compound & space group & case & method & remark & result \\
\hline
Na$_2$NiCl$_4$ & I4$_1$/amd & - & PBEsol & doubtful & spin polarization near the Fermi level -99.71 % \\
Ta$_2$Nb$_2$ZrMoN$_6$ & P$\bar{6}$ & - & r2SCAN & - & density of states within about 0.4 eV of the Fermi energy 0.122 states/eV per atom \\
Li$_2$BiGaO$_4$ & P$\bar{3}$m1 & - & r2SCAN & - & mean atomic volume 13.7 Å³/atom \\
TmSb & Fm-3m & - & LDA & - & spin polarization near the Fermi level -90.57 %; highest spin magnetic moment among all atomic sites 1.530 Bohr magnetons \\
ZrSe$_2$ & P4$_2$/nmc & - & LDA & - & enthalpy of formation -1.14 eV atom⁻¹ \\
YAl$_2$Cu$_3$O$_6$ & C2/m & - & PBE+U & - & m$_e$* 0.56 m_0 \\
SnSi5C2Ge4 & Cm & - & GFN1-xTB (tight binding) & - & wavenumber of the lowest-lying optical phonon at the Brillouin zone centre (negative if imaginary) 67.04 1/cm \\
Ca3Pb & Pm-3m & -2% biaxial strain in the (110) plane & r2SCAN & - & mean atomic volume 31.1 Å³/atom \\
B$_3$N$_2$P & Imm2 & - & MACE-MPA-0 (machine-learned potential) & - & wavenumber of the lowest-lying optical phonon at the Brillouin zone centre (negative if imaginary) 273.4 1/cm \\
Ca$_3$Au$_8$ & Im$\bar{3}$m & - & LDA & - & enthalpy of formation -0.52 eV atom⁻¹ \\
sinoite (Si$_2$N$_2$O) & - & -0.5% uniaxial strain along [001] & HSE06@PBE & - & calculated smallest valence-to-conduction band gap at the same k-point 6.428 eV \\
In$_2$AlGaP$_2$As$_2$ & Fmm2 & - & MACE-MPA-0 (machine-learned potential) & - & enthalpy of formation -0.34 eV atom⁻¹ \\